DFT results

Q: What does r²SCAN+rVV10 give for HfCp2Cl2 adsorbed on bare β-Mo2N(001) (molecular adsorbate, areal density 0.69 nm⁻²) (remark: the surface is metastable, as it has a lower form; at best metastable, as a reacted form is lower in r2SCAN+rVV10)?
A: The shortest bond length between an Hf atom of the adsorbate and an Mo atom of the surface is 3.44 Å, the shortest bond length between an C atom of the adsorbate and an Mo atom of the surface is 2.55 Å, the shortest bond length between an Cl atom of the adsorbate and an Mo atom of the surface is 2.46 Å, the shortest bond length between an H atom of the adsorbate and an Mo atom of the surface is 2.10 Å, the largest change in Hf-Cl bond length on adsorption is 0.360 Å and the largest change in Hf-C bond length on adsorption is 0.076 Å.

Q: What does rev-vdW-DF2 give for Hf(OMe)4 adsorbed on bare Mo(110) (molecular adsorbate, areal density 0.89 nm⁻²)?
A: The shortest bond length between an Hf atom of the adsorbate and an Mo atom of the surface is 2.78 Å.